Simulation summary

Calculations on antifluorite Mg2Ge (110) [Fm-3m, no. 225] (film thickness 11.2 Å) with r²SCAN yield an electron affinity (EA) of 3.56 eV.
Calculations on Au1 La2 O1 P2 (110) [C2/m, no. 12] (film thickness 4.0 Å) with HSE yield an electron affinity (EA) of 2.44 eV.
Calculations on ordered Hg0.2Zn0.8Se0.2Te0.8 (11-20) [R3m, no. 160] (film thickness 4.3 Å) with HISS yield an electron affinity (EA) of 2.99 eV.
With MS0, we obtain for a sheet of Hf4ZrS8Te2 an electron affinity (EA) of 4.97 eV.
With GGA-PBEsol, we obtain for scheelite ScVO4 (001) (film thickness 7.9 Å) an electron affinity (EA) of 5.36 eV.
Calculations on the (010) face of lanthanum gold sulfide LaAuS2 [C2/m, no. 12] (film thickness 6.9 Å) with r²SCAN yield an electron affinity (EA) of 3.28 eV.
With DFT-LDA, we obtain for a freestanding sheet of Ca1 Cl1 S1 Tl1 [R3m, no. 160] (layer count 1) (remark: doubtful) an electron affinity (EA) of 4.44 eV.
Calculations on N_O (site 2 of 2) in a sheet of Cl2 Co2 O3 Te1 (1-in-12 replacement) with GGA-PBEsol (remark: doubtful) yield an electron affinity (EA) of 5.84 eV.
Experiment gives ZnO (P63mc) an electron affinity of 4.2 eV. Calculations on the (001) face of zinc oxide ZnO [Pnma, no. 62] (film thickness 7.8 Å) with r²SCAN+D3(BJ) yield an electron affinity (EA) of 3.66 eV.
With HSE, we obtain for the (100) face of lanthanum gold oxide LaAuO3 [P21/m, no. 11] (film thickness 3.8 Å) an electron affinity (EA) of 1.72 eV.
With PBEsol+D3(BJ), we obtain for the (010) face of magnesium mercury telluride MgHg2Te3 [Imm2, no. 44] (film thickness 20.6 Å) an electron affinity (EA) of 4.63 eV.
With r²SCAN, we obtain for ordered Mg0.4Cd0.4Hg0.2S (010) [Cm, no. 8] (film thickness 4.1 Å) an electron affinity (EA) of 3.64 eV.
With HSE, we obtain for the (100) surface of Ag2TeI4 [I4/m] (12.0 Å film) an electron affinity (EA) of 4.92 eV.
Calculations on In1 Li2 Sb1 Se4 (100) [I-4m2, no. 119] (film thickness 8.4 Å) with r²SCAN yield an electron affinity (EA) of 4.56 eV.
With TASK, we obtain for the (11-20) face of calcium tin telluride Ca2SnTe3 [P-3m1, no. 164] (film thickness 6.7 Å) an electron affinity (EA) of 2.92 eV.
Calculations on a sheet of NbSe2Br2 [C2/m] (2 layers) with HSE06+D3 yield an electron affinity (EA) of 3.80 eV.
Calculations on the (11-20) face of magnesium lead tin sulfide Mg2Pb2SnS5 [R-3m, no. 166] (film thickness 5.9 Å) with TASK yield an electron affinity (EA) of 3.26 eV.
With GGA-PBEsol, we obtain for the (11-20) face of sodium strontium oxide Na2SrO2 [P-3m1, no. 164] (film thickness 5.6 Å) an electron affinity (EA) of 1.97 eV.
Calculations on the (110) surface of ZrTiO4 [I41md] (4.7 Å film) with r²SCAN+rVV10 yield an electron affinity (EA) of 3.78 eV.
With GGA-PBEsol, we obtain for the (11-20) surface of CdGaSbSe [R3m] (10.8 Å film) an electron affinity (EA) of 3.99 eV.
Calculations on Ag2 Cd1 Ge1 S4 (100) [I-42m, no. 121] (film thickness 8.4 Å) with HSE12 yield an electron affinity (EA) of 5.07 eV.
With LDA+U, we obtain for Ge1 O4 V1 (110) [I41md, no. 109] (film thickness 4.4 Å) an electron affinity (EA) of 5.64 eV.
Calculations on intermetallic Na2Li2CaBi2 (11-20) [R-3m, no. 166] (film thickness 12.3 Å) with DFT-LDA yield an electron affinity (EA) of 3.47 eV.
With r²SCAN, we obtain for the (100) surface of CdHgS2 [P-4m2] (18.6 Å film) an electron affinity (EA) of 4.99 eV.